According to vdW-DF2, CO2(ads) on clean Al(111) (adsorbed as the whole molecule, 0.91 per square nanometre) (remark: the slab relaxes otherwise than in r2SCAN+rVV10; at best metastable, as a reacted form is lower in r2SCAN+rVV10) has a shortest adsorbate–surface O–Al distance of 1.86 Å.